Calculated properties

Compound  System  Theory  Remark  Result
β-Ga2O3 (space group C2/m) doped with 6.3×10²⁰ cm⁻³ Nb substituting for 1.67% of the Ga  periodic array of neutral dopants, site beside 6 O, at the undoped r2SCAN lattice, a competing form, moved to the site beside 4 O, site symmetry m  r²SCAN  not checked against measurements  energy relative to the preferred form with site symmetry m 0.65 eV; mean NN distance dNN of Nb 1.932 Å; distance from Nb to its closest neighboring atom 1.865 Å; length of the longest bond between niobium and its nearest neighbours 1.974 Å; deviation of the niobium position from the ideal site 0.35 Å; spin magnetic moment per dopant atom 1 μ_B
InGaZnO4 (R3m) with Sb on 11.1% of the Zn sites (1.4×10²¹ cm⁻³)  crystal with Ga and Zn in separate layers, periodic array of neutral dopants, at the undoped r2SCAN lattice, a competing form, site symmetry 1  r²SCAN  not checked against measurements  energy relative to the preferred form with site symmetry m 0.01 eV; mean NN distance dNN of Sb 2.148 Å; distance from Sb to its closest neighboring atom 2.053 Å; length of the longest bond between antimony and its nearest neighbours 2.375 Å; deviation of the antimony position from the ideal site 0.20 Å